Formula; Space group; Functional; Result
Cd3GaSb3; P212121; r²SCAN+rVV10; E_f -0.05 eV per atom
CsRu2O5(OH); Cc; DFT-r2SCAN; calculated band gap E_g 0.39 eV